DFT results

We ran DD-PBE0 on HSE06 geometries on Be on Ga's site next to P on N's site in wurtzite GaN in P63mc (charge 0, spin 1/2, about Cs symmetry, nucleus: Ga with 3 N at 1.92 to 1.93 Å and 1 P at 2.25 Å, 2.25 Å from the atom with the most spin) (remark: the isotropic part lacks core polarization) and found that its isotropic hyperfine parameter a(⁶⁹Ga) is -40.4 MHz and its axial hyperfine coupling constant b of ⁶⁹Ga (with A∥ = a + 2b) is 4.09 MHz.